## HgCdSSe (R3m, No. 160)
PBE+D3 results
remark: doubtful: it includes the strain energy of another functional's geometry
energy of formation: -0.38 eV/atom

## GaBSb2 (R3m, No. 160)
DFT-LDA results
remark: doubtful: it includes the strain energy of another functional's geometry
energy of formation: 0.30 eV/atom

## GaBi (gallium bismide) (P4/nmm, No. 129)
MACE-MPA-0 (machine-learned potential) results
energy of formation: 0.03 eV/atom

## In2AlP2Sb (I4mm)
DFT (PBE) results
energy of formation: -0.01 eV/atom

## CuPt-ordered InGaP2 (R3m)
AM05 results
remark: doubtful: it includes the strain energy of another functional's geometry
energy of formation: -0.28 eV/atom

## GeSb2SeTe3 (R3m, No. 160)
r²SCAN+rVV10 results
remark: doubtful: it includes the strain energy of another functional's geometry
energy of formation: -0.12 eV/atom

## Ga3AlP4 (P-43m, No. 215)
DFT (PBEsol) results
energy of formation: -0.44 eV/atom

## NbTa4C5 (R-3m, No. 166)
DFT (PBEsol) results
energy of formation: -0.67 eV/atom

## MoTe4Br (P-1, No. 2)
rVV10 results
energy of formation: -0.26 eV/atom

## GaAl3Te4, two-dimensional (2D) nanosheet
SCAN results
remark: doubtful: it includes the strain energy of another functional's geometry
energy of formation: -0.34 eV/atom

## AlGaS3 (C2/m, No. 12)
r2SCAN meta-GGA results
remark: doubtful: it includes the strain energy of another functional's geometry
energy of formation: -0.95 eV/atom

## wurtzite copper monochloride (P6_3mc, No. 186)
DFT (PBE) results
energy of formation: -0.40 eV/atom
experiment: CuCl (nantokite, F-43m): formation enthalpy -137.2 kJ/mol, or -0.711 eV/atom (298 K)

## Al2In4As3N3 (Cm, No. 8)
PET-MAD-S 1.6 (machine-learned potential) results
energy of formation: -0.38 eV/atom

## BiNaSSe (Pmn2_1, No. 31)
PBE+D3(BJ) results
remark: doubtful: it includes the strain energy of another functional's geometry
energy of formation: -0.66 eV/atom

## Hf2GeSi3N8 (Cm, No. 8)
DFT-LDA results
energy of formation: -1.36 eV/atom

## 1T-titanium(IV) selenide (P-3m1, No. 164), two-dimensional (2D) nanosheet, number of layers: 1
PET-OMat-S (machine-learned potential) results
remark: doubtful: it includes the strain energy of another functional's geometry
energy of formation: -1.11 eV/atom